We ran HSE06 on TiSiO4 (P2) (+3% uniaxial strain along [001]) and found that its theoretical Eg is 5.7 eV.